Crystal & Symmetry & Theory & Result \\
\hline
LiBH3 & C2/m & r2SCAN & electron density of states mass 1.9 m_e; effective density of conduction states at 300 K 6.4e+19 per cm³; distance to the next conduction band 1.20 eV; hole mass 1.2 m_e; hole density of states mass 1.9 m_e; effective density of valence states at 300 K 6.7e+19 per cm³ \\
Zr$_{2}$Ni$_{6}$Al & P-3m1 & r2SCAN & permittivity at 633 nm (ε1) -3.8; permittivity at 633 nm (ε2) 25 \\